DFT-PBE run on Ge2SiN4 (P21/m), (010) surface, 4.6 Å film finished: ionization energy = 6.0 eV
rVV10 run on Bi2 Ge1 Te4 (R3m, No. 160), 2D sheet, 1-layer (remark: doubtful) finished: ionization energy = 5.3 eV
AM05 run on In2GaSb3 (indium gallium antimonide) (P3m1, No. 156), (11-20)-oriented surface, 6.8 Å thin film finished: ionization energy = 4.5 eV
DFT-PBEsol run on Ta2O5 (tantalum oxide) (Cmmm, No. 65), (010)-oriented surface, 6.5 Å thin film finished: ionization energy = 5.6 eV
DFT-r2SCAN run on TiSiO4 (C2/m), (100) surface, 4.4 Å film finished: ionization energy = 6.2 eV
DFT-PBEsol run on Pt2 S1 Se1 Te2 (P3m1, No. 156), 2D sheet, 1-layer (remark: doubtful) finished: ionization energy = 4.8 eV
DFT-PBE run on wurtzite InP, (10-10)-oriented surface, 14.6 Å thin film finished: ionization energy = 5.1 eV; vs measured: InP (F-43m): ionisation energy = 5.7 eV (photoemission threshold)
DFT-PBEsol run on Al2 As3 B1 (P3m1, No. 156), (11-20)-oriented surface, 5.7 Å thin film finished: ionization energy = 4.6 eV
HSE06@PBE run on Al1 B1 N2, (11-20)-oriented slab, roughly 9 Å in thickness, a {110} face of the cubic parent, outermost nitrogen substituted with antimony finished: ionization energy = 5.4 eV
DFT-r2SCAN run on rocksalt LaAs, (001)-oriented surface, 15.5 Å thin film finished: ionization energy = 3.8 eV
PBE+D3(BJ) run on 1T-HfS2, 2D sheet, layer count 3 finished: ionization energy = 6.3 eV
PW91 run on intermetallic InBi, (110)-oriented slab, thickness ≈ 10 Å, As substituted for the outermost Bi finished: ionization energy = 4.7 eV
DFT-PBEsol run on Al1 As2 Ga2 Sb1 (P3m1, No. 156), (11-20)-oriented surface, 6.2 Å thin film finished: ionization energy = 5.0 eV
DFT-PBE run on γ-LiAlO2, (001)-oriented surface, 9.4 Å thin film finished: ionization energy = 6.3 eV
DFT-HSE06 run on ScInN2, (010) film, about 8 Å thick ({110} on the underlying cubic axes) finished: ionization energy = 4.5 eV
rev-vdW-DF2 run on W2S3Se (Cm), sheet, 2 layers (remark: doubtful) finished: ionization energy = 5.1 eV